Calculated properties

The neutral point defect V(Hf) (site 2 of 2) in Hf4WC5 (R-3m, No. 166) (30-atom host supercell, chemical potentials taken from the elemental phases) was studied in DFT (PBEsol), where its E_f equals 9.52 eV.

Within r2SCAN+rVV10, the neutral point defect Si(i) in zinc silicate phase II (28-atom host supercell, chemical potentials taken from the elemental phases) is found to have an E_f of 4.54 eV.

Within PET-OMat-S (machine-learned potential), the neutral point defect V(Y) (site 2 of 2) in YScAlN3 (P1, No. 1) (24-atom host supercell, chemical potentials taken from the elemental phases) is found to have an E_f of 7.80 eV.

Within r2SCAN meta-GGA, the neutral point defect V(Ti) in ordered Zr0.25Ti0.75N (Pm-3m, No. 221) (32-atom host supercell, chemical potentials taken from the elemental phases) is found to have an E_f of 2.95 eV.